Compound & Symmetry & Case & Functional & Result \\
\hline
C15 TaV2 & Fd-3m & (100) surface, ending in Ta over 2 V and, on the other side, ending in 2 V over Ta & DFT (r2SCAN) & mean E$_{surf}$ 3.02 J/m^2; azimuthally averaged mean surface stress (tensile > 0) 2.3 N/m \\
Mo$_2$FeB$_2$ & P4/mbm, tetragonal & (100) surface plane, Fe termination above B and, on the other side, B termination above Mo & DFT (r2SCAN) & mean E$_{surf}$ 3.30 J/m^2; azimuthally averaged mean surface stress (tensile > 0) 2.6 N/m \\
LaPt$_2$In$_7$ & I4/mmm, tetragonal & (001) surface plane, 2 In termination above Pt and, on the other side, LaIn termination above 2 In & DFT (r2SCAN) & mean E$_{surf}$ 0.80 J/m^2; azimuthally averaged mean surface stress (tensile > 0) 1.4 N/m \\
CaPtSi$_3$ & I4mm, tetragonal & (101) surface plane, Ca termination above Si and, on the other side, Si termination above Si and Pt & DFT (r2SCAN) & mean E$_{surf}$ 1.10 J/m^2; azimuthally averaged mean surface stress (tensile > 0) 1.0 N/m \\
Tb$_3$InN & Pm-3m, cubic & (110) surface plane, 2 Tb termination above TbInN and, on the other side, TbInN termination above 2 Tb & DFT (r2SCAN) & mean E$_{surf}$ 1.60 J/m^2; azimuthally averaged mean surface stress (tensile > 0) 1.2 N/m \\
Sr$_3$ZnPtO$_6$ & R-3c, rhombohedral & (10-11) surface plane, O termination above SrZn and, on the other side, Sr termination above O & DFT (r2SCAN) & mean E$_{surf}$ 1.29 J/m^2; offset of occupied surface levels above the VB edge 0.40 eV; unoccupied surface-state depth (E$_c$ − E$_{ss}$) 1.75 eV; azimuthally averaged mean surface stress (tensile > 0) 0.6 N/m \\
half-Heusler MnNiSb & - & (100) surface plane, Ni termination above MnSb and, on the other side, MnSb termination above Ni & DFT (r2SCAN) & mean E$_{surf}$ 1.47 J/m^2; azimuthally averaged mean surface stress (tensile > 0) 0.7 N/m \\
ThAuSi & P-6m2, hexagonal & (10-10) surface plane, half a layer of Au termination above Si and, on the other side, half a layer of Au termination above Th & DFT (r2SCAN) & mean E$_{surf}$ 1.61 J/m^2; azimuthally averaged mean surface stress (tensile > 0) 1.9 N/m \\
Sr$_2$ZrTe$_4$ & Pbam, orthorhombic & (010) surface plane, Sr termination above Te and, on the other side, Te termination above Zr & r2SCAN+rVV10 & mean E$_{surf}$ 0.49 J/m^2; azimuthally averaged mean surface stress (tensile > 0) 0.3 N/m \\
CuHgInTe3 & Cm & (20-1) surface, ending in half a plane of Hg over Te & r2SCAN+rVV10 & mean E$_{surf}$ 0.42 J/m^2; azimuthally averaged mean surface stress (tensile > 0) 0.1 N/m \\
AgCuIn$_2$Te$_2$Se$_2$ & C2, monoclinic & (11-1) surface plane, Ag termination above Te and, on the other side, Se termination above In & r2SCAN+rVV10 & mean E$_{surf}$ 0.45 J/m^2; azimuthally averaged mean surface stress (tensile > 0) 0.2 N/m \\
V$_8$N & P4$_2$/mnm, tetragonal & (210) surface plane, V (out of 3 V) termination above V, N and 3 V and, on the other side, V termination above 2 V (out of 3 V) and 2 V & DFT (r2SCAN) & mean E$_{surf}$ 2.89 J/m^2; azimuthally averaged mean surface stress (tensile > 0) 2.9 N/m \\
BaSnGe$_3$O$_9$ & P-6c2, hexagonal & (10-12) surface plane, O termination above 2 O and, on the other side, O termination above Ge & DFT (r2SCAN) & mean E$_{surf}$ 1.28 J/m^2; azimuthally averaged mean surface stress (tensile > 0) 0.3 N/m \\
Ca$_2$AuZn & Amm2, orthorhombic & (001) surface plane, Ca termination above Au and, on the other side, Ca termination above Zn & DFT (r2SCAN) & mean E$_{surf}$ 0.55 J/m^2; azimuthally averaged mean surface stress (tensile > 0) 0.6 N/m \\
CrRhSnO6 & P42nm & (001) surface, ending in SnO2 over RhO2 and, on the other side, ending in CrO2 over RhO2 & DFT (r2SCAN) & mean E$_{surf}$ 1.95 J/m^2; azimuthally averaged mean surface stress (tensile > 0) 1.9 N/m \\
Mn$_8$N & I4/mmm, tetragonal & (001) surface plane, Mn termination above 2 Mn and, on the other side, Mn$_4$N termination above Mn & DFT (r2SCAN) & mean E$_{surf}$ 1.58 J/m^2; azimuthally averaged mean surface stress (tensile > 0) 1.4 N/m \\
ordered AgIn$_{0.5}$Al$_{0.5}$Se$_2$ & I-4, tetragonal & (101) surface plane, Ag termination above Se and, on the other side, Se termination above Al, Se and In & r2SCAN+rVV10 & mean E$_{surf}$ 0.51 J/m^2; azimuthally averaged mean surface stress (tensile > 0) 0.1 N/m \\
SrCa3Mg8 & R3m & (10-11) surface, ending in Ca over 3 Mg, Ca, Mg and Ca and, on the other side, ending in Mg over Sr & DFT (r2SCAN) & mean E$_{surf}$ 0.70 J/m^2; azimuthally averaged mean surface stress (tensile > 0) 0.3 N/m \\
CaCoNiSi$_2$ & I-4m2, tetragonal & (101) surface plane, half a layer of Ca termination above Co and, on the other side, half a layer of Ca termination above Ni & DFT (r2SCAN) & mean E$_{surf}$ 1.67 J/m^2; azimuthally averaged mean surface stress (tensile > 0) 0.7 N/m \\
C11b Ti$_2$Pd & - & (001) surface plane, Pd termination above Ti and, on the other side, Ti termination above Ti & DFT (r2SCAN) & mean E$_{surf}$ 1.97 J/m^2; azimuthally averaged mean surface stress (tensile > 0) 2.3 N/m \\
CaNiPt & Imma, orthorhombic & (011) surface plane, Pt termination above Ca and, on the other side, Ca termination above Ni$_2$Pt & DFT (r2SCAN) & mean E$_{surf}$ 1.42 J/m^2; azimuthally averaged mean surface stress (tensile > 0) 2.9 N/m \\
Fe6Ge5 & C2/m & (110) surface, ending in half a plane of FeGe over Ge and, on the other side, ending in half a plane of FeGe over 2 Ge & DFT (r2SCAN) & mean E$_{surf}$ 1.41 J/m^2; azimuthally averaged mean surface stress (tensile > 0) 1.7 N/m \\
NbNi$_4$Rh & F-43m, cubic & (111) surface plane, Rh termination above Ni and, on the other side, 3 Ni termination above Nb & DFT (r2SCAN) & mean E$_{surf}$ 2.60 J/m^2; azimuthally averaged mean surface stress (tensile > 0) 1.8 N/m \\
AgBi$_3$O$_2$(PO$_4$)$_2$ & P1, triclinic & (001) surface plane, Ag termination above O and, on the other side, O termination above BiO & DFT (r2SCAN) & mean E$_{surf}$ 0.61 J/m^2; unoccupied surface-state depth (E$_c$ − E$_{ss}$) 0.41 eV; azimuthally averaged mean surface stress (tensile > 0) -0.2 N/m \\